Ca5Sb3F (P63/mcm), ion: Ca, by: vacancy, directions: 1 | a learned potential (on structures that it relaxed and DFT didn't) | migration barrier for Ca by vacancies, by a learned potential: 0.75 eV